Computed values

formula & case & theory & remark & result \\
\hline
OH on Me-amd-precovered Rh(111) (2.5 Me-amd/nm²) & 1.57 nm² cell, Me-amd: N,N'-dimethylacetamidinate & r²SCAN+rVV10//rev-vdW-DF2 & the same calculation in rev-vdW-DF2 missed its lab check on clean surfaces; the slab's lower magnetic state isn't used & energy of formation from H$_{2}$O(g) and H$_{2}$(g) -0.19 eV \\
the reaction CH3CH2I* → CH2CH2I* + H* on Mo(110) precovered with 8.9 Cl per nm² & 1.12 nm² cell & RPBE//rev-vdW-DF2 & the barrier may be too high, as the path starts above the reactants' lowest state; the layer rearranges into a higher form than its reference, and a lower one may exist & TS energy vs. gas-phase reactant 2.75 eV \\
Mo-site V in amorphous MoN & site-averaged & r2SCAN & not checked against measurements; a learned potential made the glass & substitution energy with bulk V and bulk Mo as reference states -1.24 eV \\
a-In–Ga–Zn–O with cation ratio In:Ga:Zn = 3:2:1 & O atom (bonded to 3 In and 1 Ga at 2.11 to 2.23 Å), defect-free quenched configuration #7 & r²SCAN with semicore states & such values missed their lab check; a learned potential made the glass & C_Q (e²qQ/h) of ¹⁷O -2.99 MHz \\